Crystal & Symmetry & Functional & Remark & Energy relative to the octahedral (1T) structure [meV/atom] \\
\hline
HfSe2 & P63/mmc & GGA-PBEsol & doubtful: it includes the strain energy of another functional's geometry & 172.4 \\